DFT results

bare Ru(0001) against amorphous Si₃N₄ having 4.3 NH₂ and 4.3 NH sites per nm², initial uptake of tricarbonyl(2,3-dimethylbutadiene)ruthenium after the inhibitor acetylacetone (enol) (100 Pa; a layer with a one-molecule gap in each cell wherever it stays), precursor partial pressure 10 Pa by transition-state theory on r²SCAN+rVV10 (no better than guessing on published processes) (remark: this method missed its lab check on sticking probabilities; first steps on ideal surfaces, not a film's selectivity; one patch of a glass that a learned potential made; the slab has a lower form; this approach missed its lab check on selectivity; uptake on Ru(0001) may be too high) -> log10(R_Ru(0001)/R_Si₃N₄) for uptake at 150 °C 17.0, log10(R_Ru(0001)/R_Si₃N₄) for uptake at 250 °C 14.6, log10(R_Ru(0001)/R_Si₃N₄) for uptake at 350 °C 12.9